DFT results

[DFT (r2SCAN)] a-InGaZnO4 at a low density of 5.24 g/cm³, In atom (neighbours O at 2.10, 2.21, 2.27, 2.27, 2.27 and 2.43 Å; H at 2.31 Å; nearest metal Zn at 3.01 Å; 2.31 Å from the defect) at an O vacancy with one H 4.1 Å away (charge 0; as H on metal; the missing O was bonded to 2 In and 1 Zn; the metals nearest to the vacant site are In at 1.8 Å, In at 1.9 Å, Zn at 2.2 Å, Zn at 2.5 Å and In at 3.5 Å) (remark: not checked against measurements; a learned potential made the glass; this method's Ga and In couplings were 30 to 70% too small in two measured radicals; the isotropic part lacks core polarization; this form is never the stable one in HSE06): isotropic hyperfine parameter a for In-115 = 173 MHz, principal hyperfine parameter Aii of ¹¹⁵In (smallest in magnitude) = 170 MHz, A_mid(¹¹⁵In) (hyperfine principal value of intermediate magnitude) = 170 MHz, principal ¹¹⁵In hyperfine coupling constant of greatest magnitude = 179 MHz